First-principles data

| Compound | Symmetry | System | Theory | Density of electronic states g(E) within roughly 0.2 eV on either side of the Fermi level [states/eV per atom] |
|---|---|---|---|---|
| ZrTiN2 | R-3m, No. 166 | (10-10) facet, 3.6 Å thick film | DFT (LDA) | 0.665 |